Simulation summary

mBEEF gives Pt4Ni3PdSi4 (I-42m) (remark: doubtful: it includes the strain energy of another functional's geometry) an energy of mixing from PtNiSi and PtPdSi in the P4/nmm structure of 12.23 meV/atom.